Calculated properties

Within HSE06, a (010) film of Sc6Zn5Sn (about 7 Å thick ({110} on the underlying cubic axes), with Mg for the outermost Sc) is found to have a workfunction of 4.0 eV. The (100) surface of NbPt2 (Immm) (5.6 Å film) was studied in HSE03+SOC, where its workfunction equals 4.7 eV. the FPRuSr (101) surface (P4/nmm) (14.5 Å thick) was studied in LDA, where its workfunction equals 4.2 eV. The (001) surface of θ-CuGa2 (P4/mmm) (17.3 Å film) was studied in r2SCAN+D3(BJ), where its workfunction equals 4.8 eV. The (010) surface of YSc4Hf (Amm2) (9.8 Å film) was studied in r2SCAN, where its workfunction equals 3.1 eV. A thin film exposing the (110) face of Pt$_{4}$Ta$_{3}$ (~7 Å thick, outermost Ta replaced by Mo) was studied in PBEsol, where its workfunction equals 5.0 eV. A neutral Se vacancy (next to 2 Mo and 1 V) in a sheet of PtVMoSe6 (27-atom cell) was studied in MS-PBEl, where its workfunction equals 5.2 eV. Within rVV10, a thin film exposing the (110) face of AuTiZn$_{2}$ (~9 Å thick, outermost Zn replaced by Cd) is found to have a workfunction of 4.7 eV. Within HSE06, the AsAuTe (100) surface (C2/m) (11.5 Å thick) (remark: doubtful: this k-mesh is coarse for a metal) is found to have a workfunction of 4.7 eV. Within HSEsol, the FeGeTa (11$\bar{2}$0) surface (P6$_{3}$mc) (4.1 Å thick) is found to have a workfunction of 4.3 eV. the Ag$_{4}$Sc$_{5}$Zn (101) surface (P4/mmm) (9.9 Å thick) was studied in HSE06, where its workfunction equals 3.5 eV. Within AM05, the CrCuS$_{2}$ (11$\bar{2}$0) surface (R3m) (6.9 Å thick) is found to have a workfunction of 4.7 eV.